Simulation summary

Calculations on L21 InCu2Dy with PBEsol, quasi-harmonic to first order yield a direction-averaged linear CTE at 300 K from PBEsol of 16.1 ppm/K, a mean linear CTE (300–1000 K, PBEsol) of 16.4 ppm/K, a mode-averaged Grüneisen parameter at 300 K calculated with the PBEsol functional of 2.02 and a PBEsol thermal pressure coefficient at 300 K of 4.73 MPa/K.